Ba4Ag2N [P21/m], (010) surface, 11.5 Å film; PBEsol (remark: doubtful: the cells may differ in a second way, such as a distortion that only some of them made, so their differences needn't come from the stated change); E$_{surf}$: 0.35 J m-2